First-principles data

Task: estimate the HSE06 result for a Nb dopant on a Ta site (NbTa) in a sheet of TaTe2 (1/12 substitution) (remark: doubtful: the cells may differ in a second way, such as a distortion that only some of them made, so their differences needn't come from the stated change).
Answer: substitution energy -0.9 eV

Q: What does LDA give for the (10-11) facet of trigonal Ca3N2 (P-3m1) (thickness t = 8.9 Å)?
A: The surface energy is 0.8 J/m2.

Task: estimate the r2SCAN result for a neutral missing Mg atom (VMg) in a sheet of MnMg2I6 (36-atom host supercell, chemical potentials taken from the elemental phases).
Answer: formation energy 4.8 eV

Q: What does LDA give for an Ag dopant on a Zn site (AgZn) in wurtzite ZnS (1/18 substitution) (remark: doubtful)?
A: The net spin moment of the cell is 0.271 μB and the largest spin moment on one atom is 0.055 μB.